Computed values

TiPt₂Se₃Te₃ (space group P3m1), same cell size and shape as HfPt₂Se₃Te₃
functional: BEEF-vdW
electronic density of states near the Fermi level (within about 0.2 eV): 0.281 states/eV per atom

SbBr₃ (antimony tribromide) (space group P1̄), at 3 GPa
functional: HSE06+D3(BJ)
calculated bandgap energy: 2.6 eV